Calculated properties

GGA-PBEsol predicts that S substituting for Si at the tetragonal MoSi2(110)/Ta-terminated WC-type TaN(0001) coincidence interface (Γ = 1/0.71 atoms/nm², 4:9 interface supercell, twisted by 0.1°, TaN lattice strained 2.8% and 2.5%) (remark: the same calculation in r2SCAN missed its lab check; an idealized interface, with no sites tried inside the TaN; the conductor would break within itself first) has a Rice-Wang change in the work of separation per solute atom (negative if embrittling) (solute on the MoSi2 fracture surface) of -1.04 eV.

GGA-PBEsol predicts that Cu substituting for Al at the Σ3 (112)[1-10] symmetric tilt grain boundary in L12 Al3Sc (one solute atom per 1.64 nm²) (remark: not checked against measurements; the cut leaves faces that lie above the crystal's plain ones) has a Rice-Wang change in the work of separation per solute atom (negative if embrittling) (solute at its most stable site on either fracture surface) of -0.18 eV.

RPBE gives Cl substituting for Cu at the coincidence interface of Al-terminated θ-CuAl2(001) with O-terminated α-quartz SiO2(0001) (Γ = 1/1.08 atoms/nm², 3:5 interface supercell, twisted by 15°, SiO2 lattice strained 3.5% and -0.4%) (remark: the same calculation in r2SCAN missed its lab check; an idealized interface, with no sites tried inside the SiO2; the partner has distorted; a lower structure may exist; the conductor would break within itself first; the fracture surfaces are metastable; the bare oxygen-rich face may have a lower form) a Rice-Wang change in the work of separation per solute atom (negative if embrittling) (solute on the CuAl2 fracture surface) of -0.09 eV.

GGA-PBEsol gives carbon at the [1-10] tilt Σ11 (113) symmetric coincidence-site-lattice grain boundary in FCC Cu (one segregated atom for every 0.85 nm² of boundary) (remark: only its sign in r2SCAN was checked against measurements) a Rice-Wang change in the work of separation per solute atom (negative if embrittling) (solute at its most stable site on either fracture surface) of 0.00 eV.

RPBE gives potassium at the Σ9 (221)[1-10] symmetric tilt grain boundary in fcc gold (one segregated atom for every 0.77 nm² of boundary) (remark: only its sign in r2SCAN was checked against measurements) a Rice-Wang change in the work of separation per solute atom (negative if embrittling) (solute left where the cleavage finds it) of -1.05 eV.

r²SCAN predicts that Si substituting for Cu at the metastable form of the coincidence interface of Al-terminated θ-CuAl2(001) with Ta-terminated WC-type TaN(0001) (Γ = 1/1.08 atoms/nm², 3:15 interface supercell, twisted by 15°, TaN lattice strained 0.1% and -3.7%) (remark: this method missed its lab check; an idealized interface, with no sites tried inside the TaN; the clean interface may be only metastable; the fracture surfaces are metastable; a lower, rearranged form isn't counted; the host has moments that may be an artifact; the conductor would break within itself first) has a Rice-Wang change in the work of separation per solute atom (negative if embrittling) (solute on the CuAl2 fracture surface) of 0.25 eV and a change in the work of separation per area (solute on the CuAl2 fracture surface) of 0.04 J/m².

GGA-PBEsol gives Ru-site Ta at the [1-10] symmetric tilt Σ3 (112) grain boundary in CsCl-type RuAl (one segregated atom for every 0.87 nm² of boundary) (remark: not checked against measurements) a Rice-Wang change in the work of separation per solute atom (negative if embrittling) (solute at its most stable site on either fracture surface) of -1.26 eV.

RPBE predicts that Mn at the Σ7 (0001) twist grain boundary in hcp Ru (one solute atom per 1.33 nm²) (remark: only its sign in r2SCAN was checked against measurements) has a Rice-Wang change in the work of separation per solute atom (negative if embrittling) (solute at its most stable site on either fracture surface) of -0.15 eV.

r²SCAN gives Al-site Cu at the [1-10] symmetric tilt Σ3 (111) grain boundary in CsCl-type IrAl (one segregated atom for every 0.62 nm² of boundary) (remark: not checked against measurements; the fracture surfaces are metastable) a Rice-Wang change in the work of separation per solute atom (negative if embrittling) (solute left where the cleavage finds it) of 0.34 eV, a change in the work of separation per area (solute left where the cleavage finds it) of 0.09 J/m² and a free-surface segregation energy from a substitutional site in bulk IrAl (negative if bound) (solute left where the cleavage finds it) of 1.10 eV.

GGA-PBEsol predicts that nitrogen segregated at the Ru(0001)∥Si-terminated 3C-SiC(111) coincidence interface (Γ = 1/0.76 atoms/nm², 4:3 interface supercell, twisted by 30°, SiC lattice strained 1.4% and 1.4%) (remark: the same calculation in r2SCAN missed its lab check; an idealized interface, with no sites tried inside the SiC) has a Rice-Wang change in the work of separation per solute atom (negative if embrittling) (solute on the Ru fracture surface) of -1.39 eV.

RPBE predicts that Cl substituting for Ti at the coincidence interface of C54 TiSi2(001) with Si-terminated 3C-SiC(111) (area per solute 0.59 nm², commensurate at 3:7 surface cells, twist angle of 10.7°, in-plane strains of 1.6% and 1% in SiC, lattice axes labelled a < b < c) (remark: the same calculation in r2SCAN missed its lab check; an idealized interface, with no sites tried inside the SiC; the two sides sheared, so it depends on the coverage) has a Rice-Wang change in the work of separation per solute atom (negative if embrittling) (solute on the TiSi2 fracture surface) of -2.33 eV.

GGA-PBEsol predicts that Mg at the Cu(111)/TaN(0001) coincidence interface with N-terminated WC-type TaN (Γ = 1/0.66 atoms/nm², 4:3 interface supercell, twisted by 30°, TaN lattice strained -0.6% and -0.6%) (remark: the same calculation in r2SCAN missed its lab check; an idealized interface, with no sites tried inside the TaN; the fracture surfaces are metastable) has a Rice-Wang change in the work of separation per solute atom (negative if embrittling) (solute on the Cu fracture surface) of 0.45 eV.